We ran GGA-PBEsol on Ba₃ZrTi₂O₉ [#35] (at 7.5 gigapascals) (remark: doubtful) and found that its hole effective mass mh* harmonically averaged over directions is 1.122 m_e.
When zinc-blende SiGe [F-43m] is calculated with HSE06@PBE, the calculated smallest direct gap is 2.469 eV.
When Ca₃Pb [#221] (-0.8% strain applied along the [001] axis) is calculated with r²SCAN, the mean atomic volume is 32 Å3/atom.
When TaVO₅ [#12] (biaxially strained by +2% in the (001) plane) is calculated with GGA-PBE, the calculated smallest direct gap is 1.554 eV.
When ordered Sn₀.₂₅Si₀.₇₅O₂ [#143] is calculated with HSE06@PBE, the calculated smallest direct gap is 5.359 eV.
When VPbS2 [P63/mmc] is calculated with rev-vdW-DF2, the density of states within about 0.2 eV of the Fermi energy is 0.398 states/eV per atom.
We ran PET-OMAD-S (machine-learned potential) on tetragonal Nb₄N₃ (biaxially strained by -2.4% in the (001) plane) and found that its E(ε) − E(0) is 27.88 meV atom⁻¹ and its avg. in-plane stress (+ = tension) is -16.93 GPa.
When HfWSi₂ [#123] is calculated with PET-OMAD-S (machine-learned potential), the mean atomic volume is 16 Å3/atom.
When ordered In₀.₇₅Al₀.₂₅P₀.₅Sb₀.₅ [#160] (+0.5% strain applied along the [11-20] axis) is calculated with SevenNet-l3i5+D3(BJ) (machine-learned potential), the mean atomic volume is 28 Å3/atom.
We ran SevenNet-0 (machine-learned potential) on Zr₂TiN₃ [#11] and found that its enthalpy of formation is -1.7 eV per atom.
When MnRhB₂P₂ [#6] is calculated with r²SCAN, the net spin moment is 0.4 μB/atom.
We ran PET-OMat-S (machine-learned potential) on Cs₂AuCoF₆ [#225] and found that its mean atomic volume is 17 Å3/atom.
We ran PET-MAD-S 1.6 (machine-learned potential) on Y3Pt2Ga9 [Immm] (+1% biaxial strain in the (100) plane) (remark: doubtful: the cell isn't fully relaxed) and found that its mean atomic volume is 18 Å3/atom.
We ran GGA-PBEsol on Sr₂HfPbO₆ [#123] and found that its enthalpy of formation is -2.6 eV per atom.
When TaWS₃Te [#156] is calculated with r²SCAN+rVV10, the density of states within about 0.2 eV of the Fermi energy is 0.414 states/eV per atom.
We ran LAK on MgCoO₂ [#31] (biaxially strained by +2% in the (010) plane) and found that its largest local spin magnetic moment μ_spin is 2.640 Bohr magnetons.